According to PBEsol on HSE06 geometries, a magnesium–potassium defect pair (Mg_{Si}–K_{i}) in α-quartz SiO2 (space group #154) (charge 0, spin 1/2, about C1 symmetry, nucleus: Mg with 4 O at 1.82 to 2.03 Å, part of the defect, 1.88 Å from the atom with the most spin) (remark: HSE06, which gave the structure, may spread the hole too far; the isotropic part lacks core polarization) has an A_iso(²⁵Mg) of 3.48 MHz and an anisotropic ²⁵Mg hyperfine coupling constant b (A∥ = a + 2b) of -0.24 MHz.
At the r2SCAN+rVV10 level, the reaction Si-CH3 + CH3OH → Si-OCH3 + CH4 of one molecule with one Si-CH3 bond in organosilicate glass (SiCOH) with CH3/Si = 1 (Si22C22O33H66 model) (in the reacted structure, from one site chosen for its low-lying saddle point, scissile bond 1.84 Å, target Si with a first shell of 3 O and 1 C, leaving C with 3 H and 1 Si at 111°, 111° and 112° to the scissile bond) (remark: the glass is a bond-switching model) shows a partial charge of the attacked silicon from Bader analysis of 3.24 e and a Bader charge on the O atom of the molecule of -1.39 e.
At the DFT-r2SCAN level, SiGe (F-43m) with Zn on 1.56% of the Si sites (3.7×10²⁰ cm⁻³) (ordered alloy, periodic array of neutral dopants, at the undoped r2SCAN lattice, no spin-orbit coupling) (remark: not checked against measurements) shows a CBM-referenced L-valley energy of the dopant-free host of 0.421 eV and a dopant-induced change in the L-valley offset from the conduction band edge of -0.006 eV.
At the ωB97M-V/SMD//B3LYP-D4 level, the aqueous cleavage of the Sc-O bond of Sc(OH)2(H2O)-OSi(OH)3 (a cluster model of a silicate of Sc) by F⁻ (3 further explicit waters, etchant at 1 mol/L, a path on which the metal first binds the new group) (remark: this method missed its lab check; the change with temperature is unreliable; the metal has fewer neighbors than in many solids, so may react far more easily than its film; the metal may hold too few waters; ωB97M-V's barriers on metals are below measured ones; forms with a further bridge, which can be much lower, were left out) shows a maximum Gibbs energy rise from the reactants or any minimum to a later transition state at 80 °C of 48.9 kJ mol⁻¹ and a log10 of the Eyring rate constant per bond (s⁻¹) at 80 °C and 1 M etchant of 5.6.